Calculated properties

HISS + one-dimensional multiphonon theory with HSE06 coupling gives the Zn$_{Ga}$–V$_{As}$ complex in zinc-blende GaAs in F$\bar{4}$3m, no. 216 (spin magnetic moments of 1 and 0 μB in charge states -1 and -2, respectively) (remark: one charge is never the lowest (negative U); one vibration describes it poorly; such values missed their lab check badly, and real capture can be far faster) a σ$_{n}$(T = 300 K) for direct multiphonon capture of an electron at a defect of charge -1 of 2.9e-16 cm².

RPBE gives ZrSi$_{2}$ in Cmcm, no. 63 (C49-type, c < a < b, uniaxial tensile stress along [001], other stress components zero) (remark: the same calculation in r2SCAN missed its lab check; in r2SCAN an instability sets in before the peak) an ideal tensile strength (ITS, first local maximum in true stress) of 24.5 GPa.

HSE06 on r2SCAN+rVV10 geometries predicts that a bilayer of GaSe-type Ga2SSe (S-Ga-Ga-Se from the bottom) on H-MoTe2 in AbA CbbC stacking (stacking order: bottom → top, anions: uppercase, in-plane lattices: strained to match) (remark: not checked against measurements) has a vacuum-aligned VBM at K (upper-side vacuum) of -5.033 eV, a layer-projected weight of the valence band maximum (VBM) on layer 1 from the bottom of 100 %, a layer-projected weight of the valence band maximum (VBM) on layer 2 from the bottom of 0.00 %, a vacuum-aligned CBM at K (top-side vacuum reference) of -3.698 eV, a layer-resolved CBM weight (layer 1, numbered bottom to top) of 100 % and a layer-resolved CBM weight (layer 2, numbered bottom to top) of 0.00 %.

r2SCAN+rVV10 gives H2O2 adsorbed on GaN(0001), with OH on three in four of the top Ga atoms and H2O on the rest (coverage 0.95 per nm², intact) (remark: the slab has an unscreened polarization field; the surface is metastable, as it has a lower form; at best metastable, as a reacted form is lower in r2SCAN+rVV10) a deformation energy of the surface of 0.63 eV, a ΔE$_{def}$ of the adsorbate of 0.22 eV, an interaction energy between the deformed adsorbate and the deformed surface of -1.74 eV, a nonlocal vdW term of the adsorption energy of -0.15 eV, a change in zero-point energy upon adsorption of 0.09 eV and a highest harmonic wavenumber of the adsorbate of 3301 cm^-1.

HSE06-D3(BJ)//r2SCAN+rVV10 gives the etch step (*Si)3CH + CF3(g) → (*Si)3C• + CHF3(g) (CF3• taking H) on H-covered 4H-SiC(000$\bar{1}$) with one adatom bound to each topmost C (lateral cell size: 0.98 nm²) (remark: on the hexagonally stacked one of this polytype's two terraces) an E$_{LUMO}$ − E$_{vac}$ of the slab (after the step, any gaseous product desorbed) of -2.71 eV.

DFT (r2SCAN) predicts that vacancy-compensated Ga-doped zinc-blende ZnO (Ga on 4.17% and vacancies on 2.08% of cation sites) (cell and ions relaxed to zero stress, single Zn$_{45}$Ga$_{2}$O$_{48}$ SQS cell) (remark: the same calculation in HSE06 missed its lab check) has a calculated energy band gap (counting any defect levels) of 1.01 eV.

HSE06 on r2SCAN geometries predicts that an O atom (bonded to 2 Ga and 1 Zn; 3.56 Å from the defect) at an O vacancy with one H 2.6 Å away (charge -1; as H on metal; the missing O was bonded to 3 Ga; the metals nearest to the vacant site are Ga at 1.4 Å, Ga at 1.6 Å, Ga at 2.2 Å, Ga at 3.4 Å and Zn at 3.4 Å) in amorphous gallium zinc oxide with an atomic Ga:Zn ratio of 2:1 (remark: such values missed their lab check; a learned potential made the glass; metals trap two of the electrons) has a ¹⁷O quadrupole coupling constant (C_Q) of 5.10 MHz.

PBEsol on HSE06 geometries predicts that interstitial H (charge +1; 2.1 Å into the amorphous Al2O3 from the interface at the N face (000-1) of GaN; nearest its centre are H at 0.0 Å, O at 1.0 Å and O at 1.6 Å) in a stack of Al$_{2}$O$_{3}$ on (0001) GaN (remark: atoms' shifts narrowly missed their lab check; one small model of the interface; the glass has partly ordered; includes a wider rearrangement of the stack) has an initial-state O 1s binding energy shift due to the defect, for a single atom 1.0 Å from the defect centre of 1.50 eV, an initial-state O 1s binding energy shift due to the defect, for a single atom 1.6 Å from the defect centre of 1.34 eV, a mean initial-state Al 2p core-electron binding energy shift (ΔCEBE) induced by the defect on 2 atoms lying 2.3 Å from its centre of 0.41 eV, an initial-state Al 2p binding energy shift due to the defect, for a single atom 2.5 Å from the defect centre of 0.75 eV, an initial-state Al 2p binding energy shift due to the defect, for a single atom 2.7 Å from the defect centre of 0.75 eV and an initial-state O 1s binding energy shift due to the defect, for a single atom 2.7 Å from the defect centre of 0.90 eV.

PBEsol ΔSCF on r2SCAN+rVV10 geometries gives a Cl atom (bonded to Cu of the surface) of reacted SiH2Cl2 (split into ClH2Si (on Cu and O) and Cl (on Cu)) on clean (111) surface of Cu$_{2}$O (areal coverage of 0.81 per square nanometer) (remark: its lab check passed, but had no case like this; another termination may be more stable; the surface is metastable, as it has a lower form; includes a rearrangement of the slab; other products may be lower) a Cl 2p3/2 core ionization energy (relative to the vacuum level of the surface with no adsorbate, calibrated using one experimental peak) of 203.44 eV.

detailed balance with unit sticking on rev-vdW-DF2 gives HCHO/Ti$_{5}$Si$_{3}$(0001) with mixed Si/Ti termination (remark: this method missed its lab check on binding energies; the program warned about an electronic state) a log10 k$_{des}$(200 °C) in s⁻¹ of -15.5, a log10 k$_{des}$(300 °C) in s⁻¹ of -9.8 and a log10 k$_{des}$(400 °C) in s⁻¹ of -5.9.

G0W0@ωB97X-D3(BJ)//ωB97X-D3(BJ) predicts that gaseous CuF(dmap) (name: (1-dimethylamino-2-propoxo)fluorocopper) (remark: not checked against measurements) has a binding energy of the occupied level numbered 19 from the HOMO, degenerate sets counted once of 13.7 eV, a binding energy of the occupied level numbered 20 from the HOMO, degenerate sets counted once of 13.8 eV, a binding energy of the occupied level numbered 21 from the HOMO, degenerate sets counted once of 13.9 eV, a binding energy of the occupied level numbered 22 from the HOMO, degenerate sets counted once of 14.1 eV, a binding energy of the occupied level numbered 23 from the HOMO, degenerate sets counted once of 14.2 eV and a binding energy of the occupied level numbered 24 from the HOMO, degenerate sets counted once of 14.5 eV.

r2SCAN+rVV10 predicts that a loss peak (mostly the Si-O stretch of O bonded to Hf and Si) in the infrared difference spectrum (after less before, reacting groups only, field normal to the surface, 20 cm-1 line width) of the step O-Hf(C5H5)(NMe2)(OH)* + H2O → O-Hf(C5H5)(OH)2* + HNMe2 (earlier: HfCp(NMe2)3 binds at O-H and loses NMe2 as HNMe2, then H2O replaces the grafted group's NMe2 with OH, releasing HNMe2) on α-cristobalite SiO2(101) with 4.9 single silanols per nm² (1.6 nm² cell) (remark: not checked against measurements; the product may have lower forms) has an integrated IR intensity of a single line as high as the loss peak, per cell of 250 km/mol.

HSE06 ΔSCF on r2SCAN+rVV10 geometries predicts that a C atom (in C2H8NSi; bonded to 3 H and N; one of 2 alike) of reacted SiH3(NMe2) (split into C2H8NSi (on Al and N) and H (on Al)) on bare AlN(10-10) (coverage 1.08 per nm²) (remark: not checked against measurements; other products may be lower) has a core-level C 1s binding-energy shift (relative to C bonded to 3 H and N in gaseous SiH3(NMe2)) of -0.28 eV.

DFT (r2SCAN) predicts that interstitial O in amorphous In-Ga-Zn oxide (In:Ga:Zn = 1:1:2) (charge 0, as a peroxide ion, with O bonded to Zn at 1.97 Å, In at 2.17 Å, and O bonded to Zn at 2.06 Å, Zn at 2.06 Å, Zn at 2.41 Å) (remark: a learned potential made the glass) has a d(O–O) of 1.475 Å, an ω$_{max}$ of the defect (harmonic, host fixed) of 892 cm^-1 and a mean Bader charge on those oxygen atoms of -0.70 e.

DFT (r2SCAN) predicts that a Si dangling bond (backed by two Si and one Ge) with added O near the interface of SiO2 on Si0.5Ge0.5(001) strained to Si (at a depth of 0.8 Å in the Si$_{0.5}$Ge$_{0.5}$ from interface 2) (remark: one site in one model; the site was built around H, so may be tight; a lower structure may be missing; the passivant also bonds to other atoms; not checked against measurements) has an oxygen binding energy (positive when bound, relative to the free atom) for a charge-conserving reaction at q = -1 of 6.36 eV, an O BE w.r.t. isolated atom (Fermi level at Si$_{0.5}$Ge$_{0.5}$ VB maximum, positive = bound) of 6.16 eV, an energy gain on capture of a neutral O atom from vacuum (Fermi level at the centre of the Si$_{0.5}$Ge$_{0.5}$ gap, positive if exothermic) of 6.36 eV and a BE w.r.t. free O atom (positive = bound, E$_{F}$ at Si$_{0.5}$Ge$_{0.5}$ CB edge) of 6.36 eV.

HSE06 at r2SCAN's lattice gives Al$_{Y}$ in cubic Y$_{2}$O$_{3}$ (q = -1, point group C1, approximately C2) a ⟨d(Al–O)⟩ over 4 O neighbors of the defect Al of 1.863 Å.

DFT (r2SCAN) gives an O atom (bonded to 2 Ga and 1 Zn; 3.16 Å from the defect) at interstitial H (charge -1; as a hydroxyl; nearest metals Zn at 2.5 Å, Zn at 2.6 Å, Zn at 3.0 Å, Ga at 3.0 Å and Zn at 3.2 Å) in amorphous gallium zinc oxide with an atomic Ga:Zn ratio of 1:1 (remark: such values missed their lab check; a learned potential made the glass; metals trap two of the electrons) a ¹⁷O quadrupole coupling constant (C_Q) of 5.94 MHz and an EFG asymmetry parameter η of 0.19.

r2SCAN molecular dynamics gives one impact of a neutral 25 eV F atom on free sheet of graphene (incident along the normal, on a line that passes 1.10 Å from C at the top and 1.11 Å from C at the top, slab at 0 K, depths below the host's highest atom, negative above it) (remark: one trajectory, not a mean) a projectile kinetic energy E$_{k}$ at time 0.6 fs of 26.36 eV, a projectile kinetic energy E$_{k}$ at time 4.4 fs of 26.47 eV, a projectile kinetic energy E$_{k}$ at time 8.2 fs of 24.78 eV, a projectile kinetic energy E$_{k}$ at time 12.9 fs of 15.30 eV, a projectile kinetic energy E$_{k}$ at time 14.8 fs of 9.91 eV and a projectile kinetic energy E$_{k}$ at time 21.4 fs of 1.58 eV.

r2SCAN+rVV10 predicts that the band of the rock of CH3 bonded to N (the highest in wavenumber of 4 such; one mode per cell) at the reacting site after the step SiMe3(NMe2) → SiMe3* + NMe2* on bare aluminum (111) substrate (slab model with a cell area of 1.1 nm²) (remark: the product may have lower forms) has a participation of the named motion in the band of 68 %.

hybrid DFT (HSE06) predicts that the Al$_{Mg}$–B$_{Mg}$ complex in B1 MgO (charge-state-specific ground-state geometry) (remark: not checked against measurements) has a relaxation volume ΔV$_{rel}$ of the +1 charge state, Fermi energy at the valence band edge of -2.1 Å^3 and a charge-state +1 relaxation volume, Fermi level pinned to the conduction band edge of 8.2 Å^3.

DFT (r2SCAN) gives an In atom (bonded to 5 O; 3.48 Å from the defect) at interstitial H (charge -1; as a hydroxyl; nearest metals Ga at 2.6 Å, Ga at 2.7 Å, In at 2.9 Å, Ga at 3.0 Å and Ga at 3.4 Å) in amorphous-phase InGaZnO$_{4}$ (remark: such values missed their lab check, which had only other elements; a learned potential made the glass; metals trap two of the electrons, and in HSE06 such forms are almost never as stable as charge +1; includes a lasting rearrangement of the glass) an indium-115 quadrupolar coupling C_Q of -144 MHz and an EFG asymmetry parameter η of 0.53.

DFT (r2SCAN) gives InAs in F-43m (in uniaxial strain normal to (111), lateral lattice held) a separation of the indium–arsenic neighbours most extended by the load at 0% applied tensile strain of 2.646 Å, a separation of the indium–arsenic neighbours most extended by the load at 1.2% applied tensile strain of 2.664 Å, a separation of the indium–arsenic neighbours most extended by the load at 3% applied tensile strain of 2.695 Å, a separation of the indium–arsenic neighbours most extended by the load at 6% applied tensile strain of 2.752 Å, a separation of the indium–arsenic neighbours most extended by the load at 9% applied tensile strain of 2.821 Å and a separation of the indium–arsenic neighbours most extended by the load at 12% applied tensile strain of 2.906 Å.

r2SCAN ΔSCF on r2SCAN+rVV10 geometries gives a C atom (in C3H7O; bonded to 3 H and C; C-C 1.52 Å) of reacted iPrOH (split into C3H7O (on Si) and H (on N)) on clean (0001) surface of β-Si$_{3}$N$_{4}$ (areal coverage of 0.67 per square nanometer) (remark: its lab check passed, but had no case like this; the surface is metastable, as it has a lower form; other products may be lower) a C 1s core ionization energy (relative to the vacuum level of the surface with no adsorbate, calibrated using one experimental peak) of 290.07 eV.

r2SCAN+rVV10 gives a Ti atom (bonded to 4 O, and to O of the surface) of intact adsorbed Ti(OiPr)4 on amorphous Al$_{2}$O$_{3}$ bearing 7.2 OH groups per square nanometer (areal coverage of 0.45 per square nanometer) (remark: one small patch, and a learned potential made the glass; the surface is metastable, as it has a lower form; a bond of the surface opens) a d$_{min}$(Ti–O) of 1.75 Å, a max. Ti-O bond distance of 1.99 Å, a Ti–O(surf) bond length of 2.28 Å and a vertical distance above the highest heavy atom of the adsorbate-free surface of 0.4 Å.

r2SCAN ΔSCF on r2SCAN+rVV10 geometries gives a surface O atom (bonded to H and Ta, and to Al of the adsorbate; 1.0 Å below the adsorbate-free surface's top heavy atom) beside the adsorbed product of the step O-H* + AlMe2(OiPr) → O-AlMe(OiPr)* + CH4 on amorphous Ta$_{2}$O$_{5}$ bearing 4.7 OH groups per square nanometer (areal coverage of 0.79 per square nanometer) (remark: its lab check passed, but had no case like this; one small patch, and a learned potential made the glass; the surface is metastable, as it has a lower form; the product may have lower forms) an O 1s core ionization energy (relative to the vacuum level of the surface with no adsorbate, calibrated using one experimental peak) of 536.99 eV, a ΔBE(O 1s) vs. the substrate peak of 1.75 eV, an initial-state term of ΔE$_{B}$(O 1s) relative to the substrate line of 0.38 eV and an O 1s final-state shift vs. the substrate line of 1.37 eV.

PBE0-D3(BJ)/SMD//B3LYP-D4 gives the reaction of the F⁻ anion with Si(GeH$_{3}$)(OH)$_{2}$–GeH$_{3}$ (model compound for SiGe) that cleaves the Si–Ge linkage in water (2 additional explicit water molecules, 1 M etchant, associative mechanism) (remark: this method missed its lab check) a G(product complex) − G(separated reactants) at 25 °C of -61.5 kJ/mol.

DFT (r2SCAN) gives an ordered alloy with Y on 1 of 16 W sites in W in Im-3m (neutral W15Y cell of symmetry Pm-3m, in tension along [100], other stresses relaxed) a transverse strain ε_[010] under an applied tensile strain of 15% of -4.3 % and a transverse strain ε_[010] under an applied tensile strain of 17.5% of -5.1 %.

r2SCAN+rVV10 on r2SCAN geometries gives a single interstitial Sn atom in a-La$_{2}$O$_{3}$ (net charge +1, Fermi energy at midgap, cell average over ground-state sites) (remark: not checked against measurements; a learned potential made the glass; charge or spin leaves the guest in some cells; the glass settled further in some cells) a solution energy relative to bulk Sn of 0.22 eV and a solution energy relative to an isolated Sn atom of -3.17 eV.

LAK on r2SCAN geometries predicts that an O atom (bonded to 1 In and 2 Ga; 1.93 Å from the defect) at interstitial H (charge +1; as a hydroxyl; nearest metals Ga at 2.4 Å, In at 2.6 Å, Ga at 2.7 Å, Ga at 2.7 Å and In at 3.2 Å) in a-In–Ga–Zn–O with cation ratio In:Ga:Zn = 3:2:1 (remark: such values missed their lab check; a learned potential made the glass) has a ¹⁷O quadrupole coupling constant (C_Q) of 5.25 MHz.

DFT (r2SCAN) predicts that vacancy-mediated migration of palladium in NbN in P$\bar{6}$m2, no. 187 (on the N sublattice, in a pair with one N vacancy) (remark: not checked against measurements; the host rearranges differently round the pair and the lone vacancy) has a vacancy–solute binding energy, positive for attraction of 0.55 eV.

harmonic transition-state theory on rev-vdW-DF2 predicts that Ta(N(CH$_{3}$)$_{2}$)5(NH$_{3}$)* → Ta(N(CH$_{3}$)$_{2}$)4(NH$_{3}$)* + N(CH$_{3}$)$_{2}$* on N-terminated ε-TaN(10$\bar{1}$1) (remark: this method missed its lab check on barriers) has a log10 k$_{f}$(200 °C) in s⁻¹ of 12.6, a log10 k$_{f}$(300 °C) in s⁻¹ of 12.6, a log10 k$_{f}$(400 °C) in s⁻¹ of 12.6 and a log10 of the reverse rate constant in s⁻¹ at 300 °C, per site at unit coverages of -12.0.

DFT (r2SCAN) predicts that vacancy-mediated migration of indium in RhAl in Pm$\bar{3}$m, no. 221 (on the Rh sublattice, in a pair with one Rh vacancy) (remark: not checked against measurements; may not be converged with the cell's size) has a vacancy–solute binding energy, positive for attraction of 0.29 eV.